aqueous conversion of [Fe(C3H2O4)2(H2O)2]²⁻ (octahedral, quintet, ligand bound by 4 carboxyl O) to [Fe(C3H2O4)2(H2O)]²⁻ (square pyramidal, quintet, ligand bound by 4 carboxyl O), balanced by liquid water; ligand, in any protonation state: malonate; ωB97M-V/SMD//B3LYP-D4 with no outer waters (remark: not checked against measurements); ΔG° at 25 °C 9.8 kJ/mol
aqueous conversion of [Sn(C6H4O7)(H2O)]²⁻ (distorted seesaw, singlet, ligand bound by 1 alcohol O and 2 carboxyl O) to [Sn(C6H5O7)(OH)]²⁻ (seesaw, singlet, ligand bound by 1 alcohol OH and 2 carboxyl O, protonated at coordinated alcohol O), balanced by liquid water; ligand, in any protonation state: citrate; PBE0-D3(BJ)/SMD//B3LYP-D4 with no outer waters (remark: not checked against measurements); ΔG° at 25 °C 20.7 kJ/mol
aqueous conversion of [WCl(OH)3(H2O)2] (distorted octahedral, triplet) to [WOCl(OH)(H2O)3] (octahedral, singlet), balanced by liquid water; PBE0-D3(BJ)/SMD//B3LYP-D4 with no outer waters (remark: not checked against measurements); ΔG° at 25 °C 57.2 kJ/mol
aqueous conversion of [Bi(C2H3O2)(OH)(H2O)4]⁺ (pentagonal pyramidal, singlet, ligand bound by 1 carboxyl O) to [Bi(C2H3O2)(OH)(H2O)3]⁺ (pentagonal pyramidal, singlet, ligand bound by 2 carboxyl O), balanced by liquid water; ligand, in any protonation state: acetate; ωB97M-V/SMD//B3LYP-D4 with 12 explicit outer waters and a learned potential's vibrations (remark: not checked against measurements; unsure by about 10 kJ/mol); ΔG° at 25 °C 5.0 kJ/mol
the aqueous conversion of [La(NO3)(OH)(H2O)6]⁺ (distorted dodecahedral, singlet, ligand bound by 1 O) to [La(NO3)(OH)(H2O)4]⁺ (pentagonal bipyramidal, singlet, ligand bound by 2 O), balanced by liquid water; ligand, in any protonation state: nitrate; PBE0-D3(BJ)/SMD//B3LYP-D4 with no outer waters (remark: not checked against measurements); ΔG° at 25 °C -10.4 kJ/mol
aqueous conversion of [NiI2(H2O)4] (octahedral, triplet) to [NiI2(H2O)3] (square pyramidal, triplet), balanced by liquid water; ωB97M-V/SMD//B3LYP-D4 with no outer waters (remark: not checked against measurements); ΔG° at 25 °C 21.6 kJ/mol
the aqueous conversion of [B(H3SiO4)2(OH)] (trigonal planar, singlet, ligand bound by 2 O, protonated at O ×6) to [B(H3SiO4)2(OH)(H2O)] (tetrahedral, singlet, ligand bound by 2 O, protonated at O ×6), balanced by liquid water; ligand, in any protonation state: silicate; LC-ωPBE-D3(BJ)/SMD//B3LYP-D4 with no outer waters (remark: not checked against measurements); ΔG° at 25 °C 25.3 kJ/mol
aqueous conversion of [Pb(HSO4)(H2O)5]⁺ (roughly octahedral, singlet, ligand bound by 1 sulfuryl O, protonated at sulfuryl O) to [Pb(HSO4)(H2O)4]⁺ (square pyramidal, singlet, ligand bound by 1 sulfuryl O, protonated at sulfuryl O), balanced by liquid water; ligand, in any protonation state: sulfate; LC-ωPBE-D3(BJ)/SMD//B3LYP-D4 with no outer waters (remark: not checked against measurements); ΔG° at 25 °C -15.2 kJ/mol
aqueous conversion of [Sr(C2HO4)(H2O)6]⁺ (dodecahedral, singlet, ligand bound by 2 carboxyl O, protonated at carboxyl O) to [Sr(C2HO4)(H2O)7]⁺ (dodecahedral, singlet, ligand bound by 1 carboxyl O, protonated at carboxyl O), balanced by liquid water; ligand, in any protonation state: oxalate; LC-ωPBE-D3(BJ)/SMD//B3LYP-D4 with no outer waters (remark: not checked against measurements); ΔG° at 25 °C 20.7 kJ/mol
aqueous conversion of [Ge(C3H2O4)(H2O)] (trigonal pyramidal, singlet, ligand bound by 2 carboxyl O) to [Ge(C3H2O4)(H2O)2] (seesaw, singlet, ligand bound by 2 carboxyl O), balanced by liquid water; ligand, in any protonation state: malonate; r²SCAN-D4/SMD//B3LYP-D4 with no outer waters (remark: not checked against measurements); ΔG° at 25 °C 6.6 kJ/mol
aqueous conversion of [Ba(C2H3O2)(H2O)8]⁺ (tricapped trigonal prismatic, singlet, ligand bound by 1 carboxyl O) to [Ba(C2H3O2)(H2O)6]⁺ (dodecahedral, singlet, ligand bound by 2 carboxyl O), balanced by liquid water; ligand, in any protonation state: acetate; LC-ωPBE-D3(BJ)/SMD//B3LYP-D4 with no outer waters (remark: not checked against measurements); ΔG° at 25 °C -20.8 kJ/mol
aqueous conversion of [Y(C4H3O6)(H2O)6] (capped square antiprismatic, singlet, ligand bound by 1 alcohol O and 2 carboxyl O, protonated at alcohol O) to [Y(C4H3O6)(H2O)4] (capped trigonal prismatic, singlet, ligand bound by 1 alcohol O and 2 carboxyl O, protonated at alcohol O), balanced by liquid water; ligand, in any protonation state: L-tartrate; r²SCAN-D4/SMD//B3LYP-D4 with no outer waters (remark: not checked against measurements); ΔG° at 25 °C -6.7 kJ/mol
the aqueous conversion of [Ce(H2PO2)(H2O)7]²⁺ (dodecahedral, doublet, ligand bound by 1 O) to [Ce(H2PO2)(H2O)8]²⁺ (capped square antiprismatic, doublet, ligand bound by 1 O), balanced by liquid water; ligand, in any protonation state: hypophosphite; ωB97M-V/SMD//B3LYP-D4 with 12 explicit outer waters and a learned potential's vibrations (remark: not checked against measurements; unsure by about 10 kJ/mol); ΔG° at 25 °C 4.0 kJ/mol
aqueous conversion of [La(C6H5O7)(OH)(H2O)5]⁻ (dodecahedral, singlet, ligand bound by 2 carboxyl O, protonated at alcohol O) to [La(C6H5O7)(OH)(H2O)3]⁻ (capped octahedral, singlet, ligand bound by 1 alcohol OH and 2 carboxyl O, protonated at coordinated alcohol O), balanced by liquid water; ligand, in any protonation state: citrate; ωB97M-V/SMD//B3LYP-D4 with 12 explicit outer waters and a learned potential's vibrations (remark: not checked against measurements; unsure by about 10 kJ/mol); ΔG° at 25 °C 12.0 kJ/mol
the aqueous conversion of [MoO(C3H2O4)(OH)(H2O)2] (distorted octahedral, doublet, ligand bound by 2 carboxyl O) to [MoO(C3H3O4)(OH)2(H2O)2] (octahedral, doublet, ligand bound by 1 carboxyl O, protonated at carboxyl O), balanced by liquid water; ligand, in any protonation state: malonate; ωB97M-V/SMD//B3LYP-D4 with no outer waters (remark: not checked against measurements); ΔG° at 25 °C 12.2 kJ/mol
aqueous conversion of [Co(C5H7O2)2(H2O)2] (octahedral, quartet, ligand bound by 4 carbonyl O) to [Co(C5H7O2)2] (tetrahedral, quartet, ligand bound by 4 carbonyl O), balanced by liquid water; ligand, in any protonation state: acetylacetonate; ωB97M-V/SMD//B3LYP-D4 with no outer waters (remark: not checked against measurements); ΔG° at 25 °C 15.0 kJ/mol